Computed values

- H4FeNBr3 (space group P63), S substituting for N, 1 in 4: r²SCAN computed largest energy gap near the Fermi level 0.669 eV, computed ε(lowest unoccupied) − ε(highest occupied) 0.000 eV
- AsGa₇P₆ (space group R3m), Zn_Ga (site 6 of 7), 1 in 21: PET-OMat-S (machine-learned potential) ΔE_sub 0.53 eV
- As₃Be₂PSi₂ (space group C2): MACE-MPA-0+D3(BJ) (machine-learned potential) polycrystalline transverse sound velocity 3.550 km/s, Debye characteristic temperature from elastic data 449.5 K
- Y8As4PSe3 (space group R-3m), neutral Y vacancy (next to 3 As, 1 P and 2 Se), 32-atom cell: HSE electronic density of states near the Fermi level (within about 0.4 eV) 0.167 states/eV per atom
- Sc3Ir2Cu (space group Cmmm): r²SCAN a-axis length 4.595 Å, b 13.81 Å, c 3.158 Å
- AgRh₂Si (space group P4/mmm), Al_Si, 1 in 8: HSE electronic density of states near the Fermi level (within about 0.4 eV) 0.346 states/eV per atom
- NaGeBiTe3 (space group P3m1), neutral Bi vacancy, 24-atom cell: LDA (remark: doubtful) total magnetization of the cell 0.000 μ_B, highest spin magnetic moment among all atomic sites 0.000 μ_B
- As₃PS₄Y₈ (space group R3̄m), As_S⁰ (site 1 of 2), 32-atom cell: r²SCAN average nearest-neighbor outward relaxation at the defect site -0.003 Å, displacement d_max of the most displaced host atom 0.021 Å
- Mo2Co5Rh (space group Amm2): GGA-PBEsol V/N 11.6 Å³/atom
- BaNi₂Si (space group P6₃/mmc): SevenNet-l3i5 (machine-learned potential) bulk modulus B0 73 GPa
- CoInMn₂ (space group F4̄3m), In_Mn⁰ (next to 4 Co and 4 Mn), 32-atom cell, from the pure elements: GGA-PBEsol (remark: doubtful) E_form 0.89 eV
- CoGe₄Mo (space group Pmc2₁), V_Mo⁰, 24-atom cell: HSEsol electronic density of states near the Fermi level (within about 0.4 eV) 0.296 states/eV per atom
- Cs₂Ni₃S₄ (space group Fmmm), (110) surface, 5.0 Å film: PET-OMat-S (machine-learned potential) specific surface energy 0.57 J m-2
- TaW3S5Se3 (space group P1), neutral Se-on-S antisite (site 2 of 5), 24-atom cell, from the pure elements: rev-vdW-DF2 (remark: doubtful: it includes the strain energy of another functional's geometry) E_form 0.79 eV
- CdGaGeInN₄ (space group I4̄): HSE V/N 13.2 Å³/atom
- Ta5Mn4Rh (space group P4/mmm), (110) surface, 8.5 Å film: HSE12s electronic density of states near the Fermi level (within about 0.2 eV) 0.532 states/eV per atom